Calculated properties

PBE+D3(BJ) run on BiSb₃S₆ in R3m (remark: doubtful: the gap is so narrow that the bands may be inverted) finished: hole mass (harmonic mean over directions) = 0.275 m_e
TPSS run on Sn₂Cd₂GeO₈ in C2/m (remark: doubtful) finished: hole mass (harmonic mean over directions) = 1.299 m_e
DFT (LDA) run on pyrochroite MnH₂O₂ (remark: not the ground state) finished: hole mass (harmonic mean over directions) = 1.170 m_e, shear modulus (Hill average) = 35.38 GPa, Young's modulus (Hill average) = 90.94 GPa, elastic constant C11 = 150.4 GPa, elastic constant C12 = 68.26 GPa, elastic constant C13 = 34.76 GPa
GFN1-xTB (tight binding) run on MoWS₂Se₂ in Cm, (100) plane strained biaxially by +0.75% (remark: doubtful: it relaxed to a cell whose proportions differ from the given one's by over 8%) finished: hole mass (harmonic mean over directions) = 0.867 m_e, energy relative to the unstrained cell = 1.244 meV/atom, mean in-plane stress, positive in tension = 1.438 GPa
r2SCAN+rVV10 run on GaIn₃O₆ in R3 (remark: doubtful) finished: hole mass (harmonic mean over directions) = 1.691 m_e
r2SCAN+rVV10 run on Mo₂STe₃ in Imm2, (010) plane strained biaxially by +1% finished: hole mass (harmonic mean over directions) = 1.278 m_e, energy relative to the unstrained cell = 2.418 meV/atom, mean in-plane stress, positive in tension = 1.701 GPa
PBE+D3(BJ) run on Al₄TeSeS₂ in P3m1 finished: hole mass (harmonic mean over directions) = 0.303 m_e, shear modulus (Hill average) = 19.53 GPa, Young's modulus (Hill average) = 48.57 GPa, elastic constant C11 = 94.32 GPa, elastic constant C12 = 24.71 GPa
DFT (PBEsol) run on SnTi₂SrO₆ in Fm3̄m (remark: doubtful) finished: hole mass (harmonic mean over directions) = 0.691 m_e
DFT (PBE) run on α-gallium arsenate, (0001) plane strained biaxially by -1% (remark: doubtful) finished: hole mass (harmonic mean over directions) = 3.617 m_e
DFT (LDA) run on AlGaIn₂O₆ in R3 (remark: doubtful) finished: hole mass (harmonic mean over directions) = 1.769 m_e
DFT (PBEsol) run on InGa4As5 in I-4m2, -3% biaxial strain in the (110) plane, other dimensions held finished: hole mass (harmonic mean over directions) = 0.081 m_e, energy relative to the unstrained cell = 22.27 meV/atom, mean in-plane stress, positive in tension = -5.218 GPa
PW91 run on Al₂InSc₂N₅ in C2/m (remark: doubtful) finished: hole mass (harmonic mean over directions) = 0.714 m_e